Relaxed structures from a DFT study of atomic Cl adsorbed on Si-terminated CoSi2(111) precovered with 3.6 N(CH3)2 per nm²

They can include metastable forms and reference structures, such as a clean host or a free molecule. Learned potentials proposed many of the starting structures, and made any amorphous part.

A slab (C8ClCo36H24N4Si72), relaxed in rev-vdW-DF2 with the first 54 atoms held:
145
Lattice="11.3475 0 0 -5.6737 9.8272 0 0 0 27.5" pbc="T T F"
Si 0 2.184 6
Si 3.783 2.184 6
Si 7.565 2.184 6
Si -1.891 5.46 6
Si 1.891 5.46 6
Si 5.674 5.46 6
Si -3.782 8.735 6
Si 0 8.735 6
Si 3.783 8.735 6
Co 1.891 1.092 6.772
Co 5.674 1.092 6.772
Co 9.456 1.092 6.772
Co 0 4.368 6.772
Co 3.783 4.368 6.772
Co 7.565 4.368 6.772
Co -1.891 7.643 6.772
Co 1.891 7.643 6.772
Co 5.674 7.643 6.772
Si 0 0 7.544
Si 3.783 0 7.544
Si 7.565 0 7.544
Si -1.891 3.276 7.544
Si 1.891 3.276 7.544
Si 5.674 3.276 7.544
Si -3.783 6.552 7.544
Si 0 6.552 7.544
Si 3.783 6.552 7.544
Si 1.891 1.092 9.088
Si 5.674 1.092 9.088
Si 9.456 1.092 9.088
Si 0 4.368 9.088
Si 3.783 4.368 9.088
Si 7.565 4.368 9.088
Si -1.891 7.643 9.088
Si 1.891 7.643 9.088
Si 5.674 7.643 9.088
Co 0 0 9.861
Co 3.783 0 9.861
Co 7.565 0 9.861
Co -1.891 3.276 9.861
Co 1.891 3.276 9.861
Co 5.674 3.276 9.861
Co -3.783 6.552 9.861
Co 0 6.552 9.861
Co 3.783 6.552 9.861
Si 0 2.184 10.633
Si 3.783 2.184 10.633
Si 7.565 2.184 10.633
Si -1.891 5.46 10.633
Si 1.891 5.46 10.633
Si 5.674 5.46 10.633
Si -3.782 8.735 10.633
Si 0 8.735 10.633
Si 3.783 8.735 10.633
Si 3.81 0.012 12.188
Si 1.906 3.258 12.187
Si 5.7 3.25 12.183
Si 9.452 3.273 12.188
Si 7.562 6.534 12.171
Si 0.008 6.566 12.18
Si 3.792 6.56 12.174
Si -5.632 9.813 12.172
Si 1.882 9.821 12.179
Co -0.004 2.161 12.934
Co 5.657 5.434 12.932
Co -1.891 5.48 12.95
Co 1.907 5.452 12.931
Co 3.802 8.764 12.917
Co 3.815 2.194 12.973
Co 7.576 2.151 12.982
Co -3.729 8.707 12.953
Co -0.011 8.748 13.015
Si 0.001 4.365 13.631
Si 1.911 7.649 13.629
Si 5.685 7.639 13.632
Si 1.907 1.083 13.654
Si 7.563 4.362 13.661
Si 5.677 1.098 13.801
Si 9.459 1.088 13.756
Si 3.77 4.365 13.756
Si -1.86 7.627 13.8
Si -0.032 2.151 15.22
Si 5.616 5.432 15.21
Si 1.889 5.485 15.231
Si -3.713 8.67 15.242
Si 3.841 8.768 15.193
Si 7.599 2.125 15.28
Si 3.827 2.223 15.275
Si -1.926 5.493 15.254
Si -0.028 8.736 15.331
Co 1.895 1.084 15.933
Co -0.026 4.372 15.898
Co 7.521 4.359 15.941
Co 5.702 7.638 15.909
Co 1.912 7.7 15.889
Co 5.655 1.141 16.215
Co 9.462 1.071 16.192
Co 3.73 4.408 16.178
Co -1.832 7.606 16.29
Si -1.909 3.344 16.547
Si 1.801 3.267 16.518
Si 3.772 6.647 16.524
Si 3.718 0.039 16.597
Si -5.58 9.774 16.634
Si 5.693 3.341 16.726
Si 7.473 6.498 16.661
Si 1.894 9.782 16.695
Si 0.157 6.496 16.784
N 10.47 0.485 18.074
N 6.606 0.595 18.108
N 4.621 3.945 18.085
N -2.925 7.013 18.119
H 0.13 2.343 18.331
H 3.772 8.463 18.348
H 3.575 2.115 18.375
H 7.808 2.334 18.351
H -1.936 5.153 18.434
H 5.685 5.765 18.368
H -0.239 8.678 18.414
H -3.89 8.893 18.361
C -0.362 1.566 18.928
C 7.154 1.676 18.938
C 3.837 3.027 18.926
C 5.085 5.046 18.941
Cl 0.832 6.179 18.868
C 4.214 9.275 18.939
C -2.416 5.955 19.008
C -3.44 8.097 18.967
C 0.2 9.501 18.987
H 2.911 3.53 19.256
H 6.337 2.271 19.373
H 4.215 5.578 19.366
H 5.064 0.221 19.501
H 10.156 2.028 19.489
H 8.097 5.521 19.59
H -2.616 8.528 19.56
H 4.993 8.843 19.595
H 3.436 9.712 19.583
H 0.37 1.163 19.654
H -1.676 6.374 19.703
H -4.203 7.704 19.666
H 0.878 9.072 19.746
H 7.734 1.255 19.779
H 4.412 2.747 19.83
H 5.697 4.647 19.772

A slab (C8ClCo36H24N4Si72), relaxed in rev-vdW-DF2 with the first 54 atoms held:
145
Lattice="11.3475 0 0 -5.6737 9.8272 0 0 0 27.5" pbc="T T F"
Si 0 2.184 6
Si 3.783 2.184 6
Si 7.565 2.184 6
Si -1.891 5.46 6
Si 1.891 5.46 6
Si 5.674 5.46 6
Si -3.782 8.735 6
Si 0 8.735 6
Si 3.783 8.735 6
Co 1.891 1.092 6.772
Co 5.674 1.092 6.772
Co 9.456 1.092 6.772
Co 0 4.368 6.772
Co 3.783 4.368 6.772
Co 7.565 4.368 6.772
Co -1.891 7.643 6.772
Co 1.891 7.643 6.772
Co 5.674 7.643 6.772
Si 0 0 7.544
Si 3.783 0 7.544
Si 7.565 0 7.544
Si -1.891 3.276 7.544
Si 1.891 3.276 7.544
Si 5.674 3.276 7.544
Si -3.783 6.552 7.544
Si 0 6.552 7.544
Si 3.783 6.552 7.544
Si 1.891 1.092 9.088
Si 5.674 1.092 9.088
Si 9.456 1.092 9.088
Si 0 4.368 9.088
Si 3.783 4.368 9.088
Si 7.565 4.368 9.088
Si -1.891 7.643 9.088
Si 1.891 7.643 9.088
Si 5.674 7.643 9.088
Co 0 0 9.861
Co 3.783 0 9.861
Co 7.565 0 9.861
Co -1.891 3.276 9.861
Co 1.891 3.276 9.861
Co 5.674 3.276 9.861
Co -3.783 6.552 9.861
Co 0 6.552 9.861
Co 3.783 6.552 9.861
Si 0 2.184 10.633
Si 3.783 2.184 10.633
Si 7.565 2.184 10.633
Si -1.891 5.46 10.633
Si 1.891 5.46 10.633
Si 5.674 5.46 10.633
Si -3.782 8.735 10.633
Si 0 8.735 10.633
Si 3.783 8.735 10.633
Si 3.81 0.012 12.188
Si 1.906 3.259 12.187
Si 5.7 3.25 12.183
Si 9.453 3.273 12.188
Si 7.563 6.534 12.171
Si 0.008 6.566 12.18
Si 3.792 6.56 12.174
Si -5.631 9.814 12.172
Si 1.882 9.821 12.178
Co -0.004 2.161 12.935
Co 5.657 5.434 12.931
Co 1.907 5.452 12.932
Co 3.803 8.765 12.916
Co 3.815 2.194 12.972
Co 7.577 2.151 12.982
Co -1.89 5.48 12.95
Co -3.729 8.707 12.953
Co -0.011 8.748 13.017
Si 0.002 4.365 13.632
Si 1.912 7.649 13.628
Si 5.685 7.639 13.631
Si 1.908 1.083 13.655
Si 7.563 4.362 13.66
Si 5.677 1.099 13.8
Si 9.459 1.088 13.756
Si 3.77 4.366 13.755
Si -1.86 7.627 13.801
Si -0.031 2.152 15.22
Si 5.617 5.433 15.209
Si 1.889 5.486 15.232
Si -3.712 8.671 15.242
Si 3.841 8.769 15.193
Si 7.6 2.125 15.279
Si 3.829 2.224 15.275
Si -1.926 5.493 15.255
Si -0.027 8.737 15.332
Co 1.896 1.086 15.934
Co -0.025 4.373 15.899
Co 7.522 4.359 15.94
Co 5.702 7.64 15.908
Co 1.914 7.701 15.889
Co 5.657 1.142 16.215
Co 9.463 1.072 16.192
Co 3.731 4.409 16.178
Co -1.831 7.607 16.292
Si -1.908 3.344 16.546
Si 1.802 3.268 16.518
Si 3.772 6.648 16.524
Si 3.72 0.041 16.597
Si -5.58 9.776 16.633
Si 5.694 3.341 16.724
Si 7.472 6.498 16.661
Si 1.895 9.782 16.695
Si 0.159 6.498 16.784
N 10.472 0.486 18.075
N 6.608 0.597 18.108
N 4.623 3.946 18.084
N -2.929 7.015 18.119
H 0.132 2.344 18.332
H 7.809 2.337 18.347
H 3.782 8.46 18.349
H 3.579 2.116 18.375
H -1.939 5.156 18.435
H 5.689 5.765 18.364
H -0.241 8.683 18.42
H -3.897 8.894 18.362
C -0.359 1.566 18.929
C 7.158 1.679 18.936
C 3.839 3.029 18.925
C 5.089 5.048 18.938
Cl 0.832 6.185 18.869
C 4.216 9.275 18.94
C -2.417 5.958 19.009
C -3.448 8.096 18.968
C 0.199 9.507 18.99
H 2.913 3.531 19.253
H 6.342 2.273 19.373
H 4.22 5.581 19.363
H 5.064 0.231 19.502
H 10.159 2.028 19.492
H 8.097 5.525 19.594
H -2.626 8.528 19.564
H 4.994 8.849 19.6
H 3.433 9.71 19.579
H 0.374 1.162 19.654
H -1.675 6.38 19.701
H -4.212 7.701 19.664
H 7.742 1.259 19.774
H 4.413 2.75 19.83
H 5.702 4.65 19.769
H 0.877 9.081 19.751

A slab (C8ClCo36H24N4Si72), relaxed in rev-vdW-DF2 with the first 54 atoms held:
145
Lattice="11.3475 0 0 -5.6737 9.8272 0 0 0 27.5" pbc="T T F"
Si 0 2.184 6
Si 3.783 2.184 6
Si 7.565 2.184 6
Si -1.891 5.46 6
Si 1.891 5.46 6
Si 5.674 5.46 6
Si -3.782 8.735 6
Si 0 8.735 6
Si 3.783 8.735 6
Co 1.891 1.092 6.772
Co 5.674 1.092 6.772
Co 9.456 1.092 6.772
Co 0 4.368 6.772
Co 3.783 4.368 6.772
Co 7.565 4.368 6.772
Co -1.891 7.643 6.772
Co 1.891 7.643 6.772
Co 5.674 7.643 6.772
Si 0 0 7.544
Si 3.783 0 7.544
Si 7.565 0 7.544
Si -1.891 3.276 7.544
Si 1.891 3.276 7.544
Si 5.674 3.276 7.544
Si -3.783 6.552 7.544
Si 0 6.552 7.544
Si 3.783 6.552 7.544
Si 1.891 1.092 9.088
Si 5.674 1.092 9.088
Si 9.456 1.092 9.088
Si 0 4.368 9.088
Si 3.783 4.368 9.088
Si 7.565 4.368 9.088
Si -1.891 7.643 9.088
Si 1.891 7.643 9.088
Si 5.674 7.643 9.088
Co 0 0 9.861
Co 3.783 0 9.861
Co 7.565 0 9.861
Co -1.891 3.276 9.861
Co 1.891 3.276 9.861
Co 5.674 3.276 9.861
Co -3.783 6.552 9.861
Co 0 6.552 9.861
Co 3.783 6.552 9.861
Si 0 2.184 10.633
Si 3.783 2.184 10.633
Si 7.565 2.184 10.633
Si -1.891 5.46 10.633
Si 1.891 5.46 10.633
Si 5.674 5.46 10.633
Si -3.782 8.735 10.633
Si 0 8.735 10.633
Si 3.783 8.735 10.633
Si -1.857 3.263 12.167
Si 1.904 3.283 12.188
Si 5.663 3.289 12.175
Si 0.024 6.534 12.169
Si 3.775 6.536 12.186
Si -3.767 6.561 12.187
Si -5.671 9.825 12.196
Si -1.882 9.812 12.182
Si 1.913 9.806 12.177
Co 7.575 2.183 12.894
Co -1.855 5.44 12.92
Co 0.035 8.705 12.937
Co 0.031 2.19 12.974
Co 3.775 2.173 12.957
Co 1.883 5.456 12.989
Co 5.674 5.487 12.96
Co -3.788 8.746 12.975
Co 3.788 8.704 12.971
Si 5.678 1.08 13.62
Si 9.458 1.088 13.645
Si 7.575 4.362 13.604
Si -1.876 7.63 13.644
Si 3.786 4.362 13.708
Si 1.893 1.096 13.778
Si 0.002 4.367 13.767
Si 1.907 7.626 13.772
Si 5.677 7.653 13.778
Si 7.491 2.184 15.171
Si -1.895 5.43 15.194
Si 0.051 8.681 15.22
Si -0.004 2.224 15.264
Si 3.774 2.177 15.268
Si 1.822 5.465 15.289
Si 5.653 5.486 15.264
Si 3.747 8.69 15.276
Si -3.783 8.757 15.264
Co 5.635 1.048 15.893
Co 9.422 1.108 15.919
Co 7.548 4.368 15.866
Co -1.885 7.648 15.924
Co 3.798 4.369 16.014
Co 1.868 1.112 16.199
Co -0.046 4.387 16.198
Co 1.914 7.632 16.206
Co 5.692 7.691 16.187
Si 11.27 0.081 16.533
Si -3.721 6.523 16.509
Si 7.547 0.091 16.564
Si 9.317 3.219 16.645
Si 1.927 3.337 16.606
Si 5.73 3.225 16.717
Si 3.792 6.493 16.737
Si -0.084 6.589 16.7
Si -1.828 9.773 16.658
N 2.826 0.496 18.062
N -1.106 3.802 18.086
N 0.916 7.128 18.123
N 4.798 7.176 18.1
H -3.896 8.49 18.287
H -0.002 2.007 18.355
H 3.775 2.37 18.378
H 1.837 5.232 18.4
H 5.957 5.422 18.387
H -2.178 5.624 18.351
H 3.595 8.911 18.36
H -0.058 9.002 18.377
C 3.306 1.564 18.947
Cl 6.3 2.966 18.853
C -1.741 4.814 18.948
C 4.292 8.281 18.925
C -3.489 9.303 18.9
C -0.447 2.813 18.952
C 1.556 6.12 18.979
C 5.544 6.252 18.963
C 0.437 8.225 18.975
H 5.128 8.904 19.279
H 2.455 1.982 19.513
H 0.348 3.305 19.538
H 8.802 4.351 19.546
H 2.454 6.536 19.457
H 6.374 6.785 19.46
H 1.283 8.692 19.506
H -4.305 9.769 19.479
H -0.993 5.241 19.635
H -2.758 8.879 19.615
H 4.048 1.169 19.664
H -1.182 2.372 19.653
H 4.883 5.833 19.744
H -0.28 7.838 19.724
H 0.868 5.811 19.787
H 3.775 7.886 19.819

A slab (C8ClCo36H24N4Si72), relaxed in rev-vdW-DF2 with the first 54 atoms held:
145
Lattice="11.3475 0 0 -5.6737 9.8272 0 0 0 27.5" pbc="T T F"
Si 0 2.184 6
Si 3.783 2.184 6
Si 7.565 2.184 6
Si -1.891 5.46 6
Si 1.891 5.46 6
Si 5.674 5.46 6
Si -3.782 8.735 6
Si 0 8.735 6
Si 3.783 8.735 6
Co 1.891 1.092 6.772
Co 5.674 1.092 6.772
Co 9.456 1.092 6.772
Co 0 4.368 6.772
Co 3.783 4.368 6.772
Co 7.565 4.368 6.772
Co -1.891 7.643 6.772
Co 1.891 7.643 6.772
Co 5.674 7.643 6.772
Si 0 0 7.544
Si 3.783 0 7.544
Si 7.565 0 7.544
Si -1.891 3.276 7.544
Si 1.891 3.276 7.544
Si 5.674 3.276 7.544
Si -3.783 6.552 7.544
Si 0 6.552 7.544
Si 3.783 6.552 7.544
Si 1.891 1.092 9.088
Si 5.674 1.092 9.088
Si 9.456 1.092 9.088
Si 0 4.368 9.088
Si 3.783 4.368 9.088
Si 7.565 4.368 9.088
Si -1.891 7.643 9.088
Si 1.891 7.643 9.088
Si 5.674 7.643 9.088
Co 0 0 9.861
Co 3.783 0 9.861
Co 7.565 0 9.861
Co -1.891 3.276 9.861
Co 1.891 3.276 9.861
Co 5.674 3.276 9.861
Co -3.783 6.552 9.861
Co 0 6.552 9.861
Co 3.783 6.552 9.861
Si 0 2.184 10.633
Si 3.783 2.184 10.633
Si 7.565 2.184 10.633
Si -1.891 5.46 10.633
Si 1.891 5.46 10.633
Si 5.674 5.46 10.633
Si -3.782 8.735 10.633
Si 0 8.735 10.633
Si 3.783 8.735 10.633
Si 7.583 0.006 12.183
Si -1.868 3.268 12.169
Si 1.896 3.294 12.174
Si 5.675 3.299 12.179
Si -3.775 6.547 12.184
Si -0.008 6.533 12.175
Si 3.78 6.539 12.187
Si -1.889 9.815 12.175
Si 5.669 9.822 12.184
Co 0.032 2.186 12.949
Co 3.778 2.183 12.916
Co 7.576 2.216 12.931
Co 0.025 8.718 12.927
Co -1.893 5.424 12.969
Co 1.867 5.468 12.986
Co 5.685 5.479 12.981
Co -3.797 8.735 12.956
Co 3.788 8.714 12.968
Si 5.677 1.09 13.635
Si 9.461 1.096 13.65
Si -1.883 7.635 13.64
Si 1.905 1.086 13.724
Si -0.009 4.361 13.741
Si 3.773 4.367 13.678
Si 7.552 4.375 13.764
Si 1.903 7.641 13.757
Si 5.675 7.652 13.774
Si 0.067 2.181 15.215
Si 3.796 2.163 15.185
Si 7.555 2.228 15.206
Si 0.039 8.709 15.201
Si -3.784 8.752 15.238
Si -1.932 5.405 15.256
Si 1.815 5.481 15.277
Si 5.662 5.481 15.27
Si 3.765 8.702 15.268
Co 5.673 1.084 15.924
Co 9.461 1.111 15.931
Co -1.878 7.639 15.913
Co 3.744 4.393 15.973
Co 1.933 1.088 16.114
Co -0.06 4.354 16.122
Co 7.5 4.388 16.206
Co 1.9 7.665 16.177
Co 5.69 7.684 16.197
Si 7.568 0.089 16.543
Si -0.04 0.093 16.557
Si 5.576 3.245 16.566
Si 1.93 3.277 16.576
Si -3.72 6.62 16.561
Si -1.806 9.77 16.628
Si 9.425 3.199 16.657
Si 3.763 6.517 16.694
Si -0.079 6.573 16.657
N 2.933 0.521 18.069
N 8.47 3.799 18.083
N 4.76 7.116 18.098
N 0.897 7.184 18.076
H 3.994 2.343 18.349
H -3.868 8.57 18.328
H -0.176 9.014 18.282
H 7.4 1.98 18.357
Cl 0.53 3.418 18.382
H 5.807 5.289 18.366
H 2.109 5.471 18.45
H -1.807 5.617 18.358
H 3.65 8.906 18.378
C 3.49 1.567 18.936
C 7.804 2.812 18.945
C -2.355 4.868 18.944
C 4.333 8.248 18.93
C 0.327 8.261 18.9
C -3.449 9.391 18.923
C 5.438 6.137 18.957
C 1.58 6.262 18.993
H 5.208 8.834 19.251
H 1.409 0.085 19.454
H 2.683 2.035 19.522
H 6.972 3.295 19.488
H 8.158 5.371 19.46
H 6.289 6.619 19.468
H 1.134 8.765 19.459
H 4.225 1.125 19.638
H 2.302 6.825 19.6
H -0.398 7.844 19.624
H 8.524 2.411 19.684
H -1.675 4.445 19.705
H 0.855 5.792 19.679
H 4.739 5.758 19.727
H -2.76 8.965 19.678
H 3.827 7.886 19.842

A slab (C8ClCo36H24N4Si72), relaxed in rev-vdW-DF2 with the first 54 atoms held:
145
Lattice="11.3475 0 0 -5.6737 9.8272 0 0 0 27.5" pbc="T T F"
Si 0 2.184 6
Si 3.783 2.184 6
Si 7.565 2.184 6
Si -1.891 5.46 6
Si 1.891 5.46 6
Si 5.674 5.46 6
Si -3.782 8.735 6
Si 0 8.735 6
Si 3.783 8.735 6
Co 1.891 1.092 6.772
Co 5.674 1.092 6.772
Co 9.456 1.092 6.772
Co 0 4.368 6.772
Co 3.783 4.368 6.772
Co 7.565 4.368 6.772
Co -1.891 7.643 6.772
Co 1.891 7.643 6.772
Co 5.674 7.643 6.772
Si 0 0 7.544
Si 3.783 0 7.544
Si 7.565 0 7.544
Si -1.891 3.276 7.544
Si 1.891 3.276 7.544
Si 5.674 3.276 7.544
Si -3.783 6.552 7.544
Si 0 6.552 7.544
Si 3.783 6.552 7.544
Si 1.891 1.092 9.088
Si 5.674 1.092 9.088
Si 9.456 1.092 9.088
Si 0 4.368 9.088
Si 3.783 4.368 9.088
Si 7.565 4.368 9.088
Si -1.891 7.643 9.088
Si 1.891 7.643 9.088
Si 5.674 7.643 9.088
Co 0 0 9.861
Co 3.783 0 9.861
Co 7.565 0 9.861
Co -1.891 3.276 9.861
Co 1.891 3.276 9.861
Co 5.674 3.276 9.861
Co -3.783 6.552 9.861
Co 0 6.552 9.861
Co 3.783 6.552 9.861
Si 0 2.184 10.633
Si 3.783 2.184 10.633
Si 7.565 2.184 10.633
Si -1.891 5.46 10.633
Si 1.891 5.46 10.633
Si 5.674 5.46 10.633
Si -3.782 8.735 10.633
Si 0 8.735 10.633
Si 3.783 8.735 10.633
Si -1.866 3.288 12.167
Si 1.913 3.287 12.188
Si 5.689 3.267 12.164
Si -3.775 6.538 12.181
Si 0.039 6.539 12.192
Si 3.792 6.534 12.182
Si -5.649 9.804 12.176
Si -1.86 9.822 12.201
Si 1.895 9.796 12.185
Co 0.018 2.178 12.929
Co 7.583 2.17 12.904
Co 5.662 5.435 12.943
Co -1.868 5.478 12.949
Co 3.782 8.71 12.947
Co 3.804 2.204 12.951
Co 1.922 5.46 12.997
Co -3.744 8.716 12.964
Co 0.02 8.707 12.986
Si 9.47 1.081 13.607
Si 7.576 4.36 13.62
Si 1.906 1.089 13.657
Si 5.688 1.09 13.665
Si 0.004 4.36 13.693
Si 5.687 7.629 13.657
Si 3.785 4.361 13.783
Si -1.867 7.633 13.785
Si 1.909 7.635 13.793
Si 0.009 2.181 15.248
Si 3.821 2.225 15.249
Si 7.628 2.192 15.184
Si 5.636 5.41 15.231
Si 1.919 5.444 15.299
Si -1.923 5.452 15.252
Si -3.748 8.704 15.28
Si 0.018 8.676 15.295
Si 3.799 8.711 15.253
Co 1.917 1.084 15.934
Co 9.49 1.064 15.86
Co 7.542 4.368 15.886
Co 5.705 7.631 15.933
Co 5.708 1.093 15.955
Co -0.023 4.375 15.989
Co 3.782 4.361 16.25
Co -1.845 7.624 16.19
Co 1.933 7.637 16.209
Si 3.804 0.058 16.542
Si 7.6 0.076 16.554
Si 1.81 3.237 16.613
Si 3.879 6.6 16.615
Si 5.802 3.213 16.7
Si 9.415 3.239 16.694
Si 0.011 6.487 16.726
Si 7.513 6.5 16.654
Si 0.044 0.013 16.76
N 4.796 3.778 18.106
N -2.803 7.058 18.051
N 1.007 7.091 18.123
H -1.683 5.267 18.328
H -3.818 8.893 18.328
H 3.741 1.951 18.367
H 2.04 5.257 18.41
H 5.854 5.602 18.385
H -0.061 8.912 18.371
N 11.153 0.162 18.495
H 3.901 8.596 18.514
H 1.366 1.529 18.819
Cl 9.026 2.78 18.805
C -2.191 6.038 18.915
C -3.292 8.138 18.913
C 0.576 8.229 18.947
C 4.133 2.784 18.964
C 5.357 4.823 18.977
C 1.687 6.119 18.991
C 4.47 9.233 19.206
H 1.457 8.785 19.308
C 0.578 1.012 19.383
H -2.443 8.61 19.437
H 3.297 3.259 19.505
H -2.957 5.545 19.537
H 2.55 6.601 19.482
H 4.549 5.293 19.562
H -1.458 6.514 19.585
H 9.436 0.084 19.719
H 4.85 2.381 19.703
H 6.092 4.379 19.673
H -3.989 7.733 19.672
H 0.993 5.758 19.773
H 0.014 7.872 19.829
H -0.065 1.77 19.864
H 4.935 8.577 19.973
H 1.052 0.409 20.184

A slab (C8Co36H24N4Si72), relaxed in rev-vdW-DF2 with the first 54 atoms held:
144
Lattice="11.3475 0 0 -5.6737 9.8272 0 0 0 27.5" pbc="T T F"
Si 0 2.184 6
Si 3.783 2.184 6
Si 7.565 2.184 6
Si -1.891 5.46 6
Si 1.891 5.46 6
Si 5.674 5.46 6
Si -3.782 8.735 6
Si 0 8.735 6
Si 3.783 8.735 6
Co 1.891 1.092 6.772
Co 5.674 1.092 6.772
Co 9.456 1.092 6.772
Co 0 4.368 6.772
Co 3.783 4.368 6.772
Co 7.565 4.368 6.772
Co -1.891 7.643 6.772
Co 1.891 7.643 6.772
Co 5.674 7.643 6.772
Si 0 0 7.544
Si 3.783 0 7.544
Si 7.565 0 7.544
Si -1.891 3.276 7.544
Si 1.891 3.276 7.544
Si 5.674 3.276 7.544
Si -3.783 6.552 7.544
Si 0 6.552 7.544
Si 3.783 6.552 7.544
Si 1.891 1.092 9.088
Si 5.674 1.092 9.088
Si 9.456 1.092 9.088
Si 0 4.368 9.088
Si 3.783 4.368 9.088
Si 7.565 4.368 9.088
Si -1.891 7.643 9.088
Si 1.891 7.643 9.088
Si 5.674 7.643 9.088
Co 0 0 9.861
Co 3.783 0 9.861
Co 7.565 0 9.861
Co -1.891 3.276 9.861
Co 1.891 3.276 9.861
Co 5.674 3.276 9.861
Co -3.783 6.552 9.861
Co 0 6.552 9.861
Co 3.783 6.552 9.861
Si 0 2.184 10.633
Si 3.783 2.184 10.633
Si 7.565 2.184 10.633
Si -1.891 5.46 10.633
Si 1.891 5.46 10.633
Si 5.674 5.46 10.633
Si -3.782 8.735 10.633
Si 0 8.735 10.633
Si 3.783 8.735 10.633
Si 3.801 0.017 12.185
Si 1.904 3.258 12.188
Si 5.7 3.251 12.182
Si 9.452 3.274 12.188
Si 7.56 6.536 12.174
Si 0.016 6.561 12.187
Si 3.793 6.558 12.176
Si -5.648 9.82 12.174
Si 1.885 9.818 12.18
Co -0.008 2.17 12.943
Co 1.916 5.447 12.928
Co 5.659 5.432 12.934
Co -1.886 5.48 12.942
Co -3.746 8.717 12.936
Co 3.796 8.756 12.927
Co 7.577 2.149 12.979
Co 3.815 2.194 12.976
Co -0.012 8.748 12.986
Si 5.685 7.636 13.646
Si 1.903 1.084 13.659
Si 0.002 4.368 13.661
Si 7.566 4.361 13.669
Si 1.905 7.647 13.66
Si 5.678 1.096 13.793
Si 9.46 1.083 13.762
Si 3.777 4.364 13.759
Si -1.878 7.64 13.773
Si -0.033 2.164 15.229
Si 5.619 5.432 15.215
Si -1.926 5.499 15.237
Si 1.912 5.465 15.215
Si -3.744 8.687 15.221
Si 3.831 8.75 15.207
Si 7.601 2.125 15.276
Si 3.825 2.225 15.277
Si -0.025 8.742 15.285
Co 1.886 1.098 15.939
Co 5.696 7.628 15.929
Co 1.895 7.673 15.943
Co -0.023 4.384 15.95
Co 7.534 4.36 15.954
Co 5.663 1.125 16.208
Co 9.46 1.069 16.193
Co 3.744 4.4 16.198
Co -1.88 7.649 16.23
Si 3.715 0.056 16.577
Si -1.915 3.342 16.561
Si 1.799 3.277 16.559
Si 0.086 6.532 16.615
Si 3.761 6.641 16.576
Si -5.585 9.774 16.64
Si 5.709 3.324 16.716
Si 7.477 6.491 16.68
Si 1.901 9.769 16.687
N 6.618 0.536 18.115
N 10.464 0.489 18.081
N 4.663 3.917 18.099
N -2.864 7.068 18.092
H 0.123 2.345 18.336
H 3.61 2.092 18.381
H 7.765 2.307 18.37
H -1.793 5.251 18.358
H 5.73 5.735 18.374
H 3.768 8.468 18.358
H -0.15 8.565 18.382
H -3.933 8.884 18.363
C -0.368 1.568 18.935
C 3.88 2.999 18.936
C -2.187 6.086 18.949
C 4.222 9.274 18.948
C 7.139 1.621 18.956
C 5.158 5.001 18.956
C -3.409 8.123 18.955
C 0.248 9.398 18.974
H 2.954 3.501 19.27
H 6.309 2.184 19.407
H 4.306 5.522 19.428
H 5.087 0.071 19.495
H 10.15 2.03 19.498
H -1.347 6.568 19.479
H -2.591 8.614 19.51
H 5.012 8.833 19.585
H 3.457 9.708 19.61
H 0.366 1.165 19.659
H -2.894 5.685 19.701
H -4.117 7.69 19.687
H 0.944 8.992 19.734
H 7.744 1.211 19.785
H 4.453 2.712 19.839
H 5.808 4.59 19.753
